compound & space group & system & theory & remark & result \\
\hline
Li2InBS4 & Aem2 & - & r²SCAN & - & energy relative to the ordered I$\bar{4}$ structure 34.66 meV per atom \\
Zn$_{4}$SeTe$_{2}$S & Cm & [001] axis strained uniaxially by -0.8% & DFT-LDA & - & theoretical electronic band gap 0.69 eV \\
C10H4F2O2S & Pnma & - & rVV10 & - & average electron effective mass 2.42 m0 \\
Al$_{5}$Cu$_{2}$Ni$_{2}$Ru & P4mm & - & GGA-PBEsol & - & C$_{33}$ 248.4 GPa; C$_{44}$ 109.6 GPa; Voigt-Reuss-Hill Poisson ratio ν$_{VRH}$ 0.277; polycrystalline P-wave velocity 6.564 km s⁻¹; polycrystalline transverse sound velocity 3.645 km s⁻¹; Debye temperature Θ$_{D}$ from the average sound velocity 520.7 K \\
HfSn$_{2}$S$_{6}$ & - & sheet & rSCAN & - & VBM depth below vacuum 7.04 eV \\
CuCsAs & C2/m & -0.5% equibiaxial strain in (100) & HSE12s & - & volume 31.9 A^3/atom \\
AgCuHgGeS4 & I-4 & - & GGA-PBEsol & - & theoretical electronic band gap 0.00 eV \\
MgB$_{4}$ & Pnma & +2.4% equibiaxial strain in (100), other strain components zero & SCAN+rVV10 & - & average electron effective mass 0.44 m0 \\
CrNaTe$_{2}$ & P$\bar{3}$m1 & - & r²SCAN & - & C$_{33}$ 58.81 GPa; C$_{44}$ 21.25 GPa; maximum atom-resolved spin moment 3.336 μ_B; Voigt-Reuss-Hill Poisson ratio ν$_{VRH}$ 0.238; polycrystalline P-wave velocity 3.721 km s⁻¹; polycrystalline transverse sound velocity 2.180 km s⁻¹ \\
Au$_{3}$Pt$_{5}$Co$_{2}$Fe$_{2}$ & Cm & - & HISS & - & net magnetization 1.11 μB per atom \\
C$_{6}$H$_{8}$O$_{4}$ & P1 & at 4 GPa & rVV10 & - & volume 7.5 A^3/atom \\
Cd$_{4}$S$_{2}$SeTe & P$\bar{4}$m2 & - & PET-MAD-S 1.6+D3(BJ) (machine-learned potential) & - & volume 28.0 A^3/atom \\
Mg$_{3}$BN$_{3}$ & P4/mmm & +1.5% axial strain along [001] at fixed cross-section & MS1 & - & E$_{strain}$ 1.830 meV per atom; uniaxial stress (tension positive) 4.092 GPa \\
Al$_{6}$CoWMo & P2 & - & vdW-DF2 & doubtful: it includes the strain energy of another functional's geometry & E$_{form}$ -0.19 eV per atom \\
PtVS$_{4}$ & Cm & collinear up-up-down state & HSE06+D3(BJ) & - & net magnetization 0.06 μB per atom \\
Bi$_{2}$MgO$_{6}$ & Cmmm & - & SOGGA & - & E$_{form}$ -1.27 eV per atom \\